First-principles data

r²SCAN predicts that PbCd4HfO8 (lead cadmium hafnium oxide) (P2/m) has a bulk modulus of 146 GPa. r²SCAN+D4 predicts that CSCl6 (P-1) has a volume of 26.2 Å³ per atom.